[r2SCAN] inverse trirutile Cr₂WO₆ in No. 136: free energy of adsorbed OH = 0.78 eV, overpotential of oxygen evolution = 0.76 V, free energy of the step from OH to O = 1.06 eV, distance from 1.6 eV of the free energy of the step from OH to O = 0.54 eV
[r2SCAN+U] Ba2MnO3 in C2/c: free energy of adsorbed OH = -0.19 eV